DD-PBE0 on HSE06 geometries run on 4H-SiC, nearest-neighbor Sc_Si–V_C pair, 4H polytype, charge -2, spin 1/2, on the hexagonal site of C and the quasi-cubic site of Si, about Cs symmetry, nucleus: Si with 3 C at 1.90 to 1.95 Å, 2.73 Å from the atom with the most spin, mean of 2 alike (remark: the isotropic part lacks core polarization) finished: isotropic ²⁹Si hyperfine coupling a = -259 MHz, axial ²⁹Si hyperfine coupling b (A∥ = a + 2b) = -24.9 MHz
PBEsol on HSE06 geometries run on diamond cubic Si (Fd-3m), Pt on Si's site next to Sn on Si's site, charge -1, spin 1/2, about C1 symmetry, nucleus: Si with 4 Si at 2.36 to 2.37 Å, 3.83 Å from the atom with the most spin, mean of 2 alike (remark: not a gapped ground state in this method; sensitive to the k-mesh; rough, as it's sensitive to the k-mesh; the isotropic part lacks core polarization) finished: isotropic ²⁹Si hyperfine coupling a = -18.3 MHz, axial ²⁹Si hyperfine coupling b (A∥ = a + 2b) = -1.37 MHz
DD-PBE0 on HSE06 geometries run on alpha-quartz SiO2 (P3221), C on Si's site next to interstitial K, charge 0, spin 1/2, about C1 symmetry, nucleus: Si with 4 O at 1.59 to 1.64 Å, 2.74 Å from the atom with the most spin (remark: the isotropic part lacks core polarization) finished: isotropic ²⁹Si hyperfine coupling a = -9.61 MHz, axial ²⁹Si hyperfine coupling b (A∥ = a + 2b) = -1.60 MHz
DFT-HSE06 run on baddeleyite (ZrO2), nearest-neighbor La_Zr–Si_Zr pair, charge 0, spin 1/2, about C1 symmetry, nucleus: Si with 4 O at 1.63 to 1.69 Å, part of the defect, 3.07 Å from the atom with the most spin (remark: a lower, rearranged state exists; the isotropic part lacks core polarization) finished: isotropic ²⁹Si hyperfine coupling a = 9.68 MHz, axial ²⁹Si hyperfine coupling b (A∥ = a + 2b) = -0.41 MHz
DFT-HSE06 run on zinc blende Si0.5Ge0.5, Hg_Si, an ordered alloy, charge -1, spin 1/2, about Cs symmetry, nucleus: Si with 4 Ge at 2.38 to 2.41 Å, 6.2 Å from the atom with the most spin (remark: sensitive to the k-mesh; the isotropic part lacks core polarization) finished: isotropic ²⁹Si hyperfine coupling a = -10.3 MHz, axial ²⁹Si hyperfine coupling b (A∥ = a + 2b) = -3.15 MHz
DD-PBE0 on HSE06 geometries run on beta-Si3N4, Pd_Si, charge -2, spin 1, about Cs symmetry, nucleus: Si with 4 N at 1.66 to 1.75 Å, 3.19 Å from the atom with the most spin, mean of 2 alike (remark: the isotropic part lacks core polarization) finished: isotropic ²⁹Si hyperfine coupling a = 4.23 MHz, axial ²⁹Si hyperfine coupling b (A∥ = a + 2b) = -0.66 MHz
DFT-HSE06 run on sinoite (Si2N2O), Ni_Si, charge 0, spin 2, about C1 symmetry, nucleus: Si with 1 O at 1.61 Å and 3 N at 1.71 to 1.75 Å, 3.09 Å from the atom with the most spin (remark: the isotropic part lacks core polarization) finished: isotropic ²⁹Si hyperfine coupling a = 5.89 MHz, axial ²⁹Si hyperfine coupling b (A∥ = a + 2b) = -0.28 MHz
r2SCAN on HSE06 geometries run on zircon-type HfSiO4, Co_Hf, charge -3, spin 1, about C2v symmetry, nucleus: Si with 4 O at 1.59 to 1.64 Å, 3.77 Å from the atom with the most spin, mean of 2 alike (remark: the isotropic part lacks core polarization) finished: isotropic ²⁹Si hyperfine coupling a = -0.97 MHz, axial ²⁹Si hyperfine coupling b (A∥ = a + 2b) = -0.34 MHz
DD-PBE0 on HSE06 geometries run on zircon-type ZrSiO4, nearest-neighbor F_O–F_O pair, charge +1, spin 1/2, about C2 symmetry, nucleus: Si with 4 O at 1.61 to 1.63 Å, 3.6 Å from the atom with the most spin, mean of 2 alike (remark: this charge is never the stable one; the isotropic part lacks core polarization) finished: isotropic ²⁹Si hyperfine coupling a = 0.34 MHz, axial ²⁹Si hyperfine coupling b (A∥ = a + 2b) = -0.57 MHz
DD-PBE0 on HSE06 geometries run on zinc blende GaP (F-43m), nearest-neighbor Si_Ga–V_Ga pair, charge +1, spin 3/2, about Cs symmetry, nucleus: Si with 4 P at 2.26 to 2.29 Å, part of the defect, 5.97 Å from the atom with the most spin (remark: the ground state is unsure; the isotropic part lacks core polarization) finished: isotropic ²⁹Si hyperfine coupling a = -1.43 MHz, axial ²⁹Si hyperfine coupling b (A∥ = a + 2b) = -0.47 MHz